Simulation summary

According to PBEsol, a (010)-oriented surface of BeCl<sub>3</sub>Rb (Cmc2<sub>1</sub>, No. 36) (6.9 Å thick) has a specific surface energy of 0.10 J m⁻². According to BEEF-vdW, a (100)-oriented surface of Ni<sub>4</sub>Pt<sub>7</sub> (P-1, No. 2) (9.1 Å thick) has a magnetic moment per atom of 0.49 μ_B/atom.